## molybdenum disulphide (MoS2), 2D form, +1% uniaxial strain along a shortest lattice vector
LDA results
lowest optical phonon at the zone centre (negative if imaginary): 288.2 cm⁻¹

## PbSi3C3Sn in No. 8
PET-OMat-S (machine-learned potential) results
lowest optical phonon at the zone centre (negative if imaginary): 26.85 cm⁻¹

## ThRu2Ge2 in No. 139, +1.6% uniaxial strain along [110], other dimensions held
r2SCAN results
lowest optical phonon at the zone centre (negative if imaginary): 84.25 cm⁻¹

## PtAu in P-6m2, +2.25% biaxial strain in the (0001) plane
PET-OMAD-S (machine-learned potential) results
lowest optical phonon at the zone centre (negative if imaginary): 50.34 cm⁻¹

## zirconium titanate (ZrTiO4) in No. 65, +1.6% biaxial strain in the (100) plane
rigid-ion Morse (force field) results
lowest optical phonon at the zone centre (negative if imaginary): 151.0 cm⁻¹

## KYSTe in R3m
PBE results
lowest optical phonon at the zone centre (negative if imaginary): 90.94 cm⁻¹

## GaBN2 in No. 156
LDA results
lowest optical phonon at the zone centre (negative if imaginary): 258.3 cm⁻¹

## MoSeTe in No. 187
optB88-vdW results
lowest optical phonon at the zone centre (negative if imaginary): 16.52 cm⁻¹

## Sn2GeSi3N8 in No. 6
SevenNet-0 (machine-learned potential) results
lowest optical phonon at the zone centre (negative if imaginary): 82.76 cm⁻¹

## NaMgP in No. 186, +0.75% biaxial strain in the (0001) plane
LDA results
lowest optical phonon at the zone centre (negative if imaginary): 63.91 cm⁻¹

## YSi3 in Pm-3m, at 10 GPa
PBEsol results
lowest optical phonon at the zone centre (negative if imaginary): -86.70 cm⁻¹

## indium nitride (InN), -3% biaxial strain in the (10-10) plane
LDA results
lowest optical phonon at the zone centre (negative if imaginary): 81.41 cm⁻¹

## LiMg2Cd3O8 in R3m
SevenNet-0 (machine-learned potential) results
lowest optical phonon at the zone centre (negative if imaginary): 45.99 cm⁻¹

## HfNiGe in F-43m
PET-OMat-S (machine-learned potential) results
lowest optical phonon at the zone centre (negative if imaginary): 191.3 cm⁻¹

## rutile hafnia, -1.5% biaxial strain in the (001) plane
LDA results
lowest optical phonon at the zone centre (negative if imaginary): 75.02 cm⁻¹

## TlIn2P3 in No. 156, +4.5% uniaxial strain along [1-100]
PBEsol results
lowest optical phonon at the zone centre (negative if imaginary): 36.71 cm⁻¹